Calculated properties

ZnBeMgSe3 [P3m1], +2.4% shear strain between [1-100] and [0001] / r2SCAN+rVV10 / computed direct band gap: 2.729 eV
SnGa2Si3O11 [P1] / SevenNet-l3i5+D3(BJ) (machine-learned potential) / arithmetic mean of the Voigt and Reuss shear moduli: 27.57 GPa / modulus of elasticity (Hill average): 69.23 GPa / Poisson's ratio (Hill): 0.256
CdZn3Sb4P4 [P1] / MACE-MPA-0 (machine-learned potential) / average volume per atom: 24.8 Å^3/atom
AlRe6Ge [Pm-3] / MACE-MPA-0 (machine-learned potential) (remark: without LO-TO splitting) / highest optical phonon frequency at Γ: 295 cm-1